First-principles data

[r²SCAN with spin–orbit coupling] Ag2BaH6Sr (C2/c): valence-band spin splitting = 0.00 meV, VB spin-splitting coefficient α = 0.00 eV Å, conduction-band spin splitting = 0.00 meV, spin-splitting strength α in the conduction band = 0.00 eV Å
[r²SCAN with spin–orbit coupling] Ca4P4Si (P-43n): valence-band spin splitting = 0.00 meV, conduction-band spin splitting = 0.00 meV
[r²SCAN with spin–orbit coupling] C16H24Br4N2Zn (P1): valence-band spin splitting = 12 meV, VB spin-splitting coefficient α = 0.09 eV Å, conduction-band spin splitting = 0.00 meV
[r²SCAN with spin–orbit coupling] Br2INbO (C2): valence-band spin splitting = 90 meV, VB spin-splitting coefficient α = 0.38 eV Å, conduction-band spin splitting = 7 meV
[r²SCAN with spin–orbit coupling] F6PbZn2 (P-31m): valence-band spin splitting = 0.00 meV, VB spin-splitting coefficient α = 0.00 eV Å, conduction-band spin splitting = 0.00 meV, spin-splitting strength α in the conduction band = 0.00 eV Å
[r²SCAN with spin–orbit coupling] KZnAs (P-6m2): valence-band spin splitting = 0.00 meV, conduction-band spin splitting = 0.00 meV
[r²SCAN with spin–orbit coupling] Ca2NPZn (P21/m): valence-band spin splitting = 0.00 meV, VB spin-splitting coefficient α = 0.00 eV Å, conduction-band spin splitting = 0.00 meV, spin-splitting strength α in the conduction band = 0.00 eV Å
[r²SCAN with spin–orbit coupling] GaIMgO6 (P-31c): valence-band spin splitting = 0.00 meV, VB spin-splitting coefficient α = 0.00 eV Å, conduction-band spin splitting = 0.00 meV, spin-splitting strength α in the conduction band = 0.00 eV Å
[r²SCAN with spin–orbit coupling] Cl5NSi2 (P21/c): valence-band spin splitting = 0.00 meV, VB spin-splitting coefficient α = 0.00 eV Å, conduction-band spin splitting = 0.00 meV, spin-splitting strength α in the conduction band = 0.00 eV Å
[r²SCAN with spin–orbit coupling] Ti(SO4)2·2H2O (P21/c): valence-band spin splitting = 0.00 meV, VB spin-splitting coefficient α = 0.00 eV Å, conduction-band spin splitting = 0.00 meV, spin-splitting strength α in the conduction band = 0.00 eV Å
[r²SCAN with spin–orbit coupling] C15H17BrN2O4 (P21): valence-band spin splitting = 5 meV, conduction-band spin splitting = 0.00 meV
[r²SCAN with spin–orbit coupling] AgLuOTe (P4/nmm): valence-band spin splitting = 0.00 meV, VB spin-splitting coefficient α = 0.00 eV Å, conduction-band spin splitting = 0.00 meV, spin-splitting strength α in the conduction band = 0.00 eV Å
[r²SCAN with spin–orbit coupling] Ca2YAgTe4 (P2/m): valence-band spin splitting = 0.00 meV, VB spin-splitting coefficient α = 0.00 eV Å, conduction-band spin splitting = 0.00 meV, spin-splitting strength α in the conduction band = 0.00 eV Å
[r²SCAN with spin–orbit coupling] La3Mg2O9Ta (P21/c): valence-band spin splitting = 0.00 meV, VB spin-splitting coefficient α = 0.00 eV Å, conduction-band spin splitting = 0.00 meV, spin-splitting strength α in the conduction band = 0.00 eV Å
[r²SCAN with spin–orbit coupling] C14H8N2O6U (P-1): valence-band spin splitting = 0.00 meV, VB spin-splitting coefficient α = 0.00 eV Å, conduction-band spin splitting = 0.00 meV, spin-splitting strength α in the conduction band = 0.00 eV Å
[r²SCAN with spin–orbit coupling] C30H32N2 (P-1): valence-band spin splitting = 0.00 meV, VB spin-splitting coefficient α = 0.00 eV Å, conduction-band spin splitting = 0.00 meV, spin-splitting strength α in the conduction band = 0.00 eV Å